| compound | case | functional | rim widening, average in-plane displacement of the nearest B atoms away from the permeant [angstrom] |
|---|---|---|---|
| single Ne atom on freestanding 1L h-BN with one V_B defect | saddle-point configuration for penetration | r2SCAN+rVV10 | 0.04 |